According to MACE-MPA-0 (machine-learned potential), intermetallic FeMn₂Pt₃ in P3m1 (remark: not the ground state) has a ΔEf of -0.13 eV/atom.
At the r2SCAN level, gamma-Ti₃O₅ in C2/c shows a ΔEf of -3.26 eV/atom. Experimentally, Ti3O5 (A (low-temperature solid), C2/m) has a formation enthalpy of -2459.2 kJ/mol (298 K).
At the HSE06 level, intermetallic MgScPt₂Ga₂ in P3̄m1 (remark: doubtful: it includes the strain energy of another functional's geometry) shows a ΔEf of -0.99 eV/atom.
At the PBEsol level, the barium nickel iodide Ba₂NiI in P2₁/m shows a ΔEf of -0.74 eV/atom.
At the r2SCAN level, Ge2 S7 Sc2 in C2/m shows a ΔEf of -1.03 eV/atom.
According to PET-OMAD-S+D3(BJ) (machine-learned potential), Rh4BiP3S4 in P1 (P1 order with 42% unlike pairs) has a ΔEf of -0.76 eV/atom.
According to PBEsol, the nickel palladium telluride NiPd₃Te₆ in R3m has a ΔEf of -0.31 eV/atom.
At the LDA level, intermetallic AgZnIn₂ in R3̄m (remark: doubtful: it includes the strain energy of another functional's geometry) shows a ΔEf of 0.10 eV/atom.
According to PBEsol, Ca1 O4 Sb2 in I4/mmm (remark: doubtful: two programs disagree under PBEsol) has a ΔEf of -1.74 eV/atom.
At the MACE-MPA-0 (machine-learned potential) level, the chromium iridium carbide Cr₂Ir₂C in R3̄m shows a ΔEf of -0.17 eV/atom.
According to rSCAN, the hafnium scandium antimonide Hf₃ScSb₂ in P4̄m2 (remark: doubtful: it includes the strain energy of another functional's geometry) has a ΔEf of -0.49 eV/atom.
According to PBEsol, B5 C1 Sm1 in P4mm has a ΔEf of -0.34 eV/atom.
At the r2SCAN level, intermetallic GaCdBi₂ in Fm3̄m shows a ΔEf of 0.22 eV/atom.
According to PBEsol, Heusler VCo₂Sn (remark: doubtful) has a ΔEf of -0.07 eV/atom.
According to r2SCAN, the gold barium bismuth arsenide Au₈Ba₂Bi₃As in Pm (remark: doubtful: it includes the strain energy of another functional's geometry) has a ΔEf of -0.29 eV/atom.
According to PBEsol, the tantalum vanadium germanide TaVGe in I4/mmm has a ΔEf of -0.40 eV/atom.